According to a learned potential, on slabs that it relaxed and DFT didn't, rhombohedral CsCuCd₂Ga₆Sn₈Te₈ [R-3m] has a mean surface energy γ of the equilibrium morphology (slabs relaxed by ML force field, not by DFT) of 0.22 J/m2, a surface area share of the dominant form in the equilibrium morphology (slabs relaxed by ML potential, not DFT) of 62 %, a Wulff shape flatness (MLIP-relaxed slabs, no DFT relaxation) of 3.05, an equilibrium crystal shape (ECS) elongation from MLFF-relaxed slabs without DFT relaxation of 1 and a Wulff shape sphericity (MLIP-relaxed slabs, no DFT relaxation) of 0.73. At the HSE06, as a correction to r²SCAN+rVV10 level, the (1-43) facet of triclinic CsCd₄Al₅Te₁₂ [P1] (remark: a learned potential puts a cut that couldn't be used 0.08 J/m² lower) shows a HSE06 ionization potential of the most stable surface of 5.78 eV and an EA (HSE06) of 3.05 eV. According to HSE06, orthorhombic W₂MoSe₃S₃ [Cmc2₁] has a computed energy gap of 1.45 eV. According to r²SCAN, hexagonal PtAg₃ [P6₃/mmc] has a shear modulus of 37 GPa and an E of 101 GPa. At the the study of doping limits (r²SCAN+rVV10, against HSE06's band edges) level, monoclinic ordered CsSn₀.₂₅Ge₀.₂₅Si₀.₅ [C2/c] shows a p-type dopability limit above the valence band edge of -0.19 eV, a CBM energy minus n-type Fermi-level pinning energy of -0.37 eV and a larger of the n-type and p-type doping limits of -0.19 eV. At the r²SCAN level, orthorhombic Co₃Ge₂ [Pnma] shows a computed energy gap of 0.00 eV. At the PBEsol level, TlBiMoO5 [P-1] shows an E_f of -1.57 eV/atom. According to r²SCAN, cubic Hf₆Rh₇Al₁₆ [Fm-3m] has a volume per atom of 15.7 Å^3/atom. At the HSE06+D3 level, trigonal Al₂GeSe₂ [P-3m1] shows an E_f of -0.63 eV/atom. At the r²SCAN level, the (10-11) surface of Y3PdCu [R3] shows a specific surface energy of 1.07 J/m2. At the r²SCAN level, the (110) surface of WMo2Ni3Pd3 [Pmmn] (no spin) shows a work function of 4.95 eV. At the r²SCANh level, rhombohedral TlCuZn₁₂S₁₄ [R3] shows a net spin moment of 0.00 μB per atom.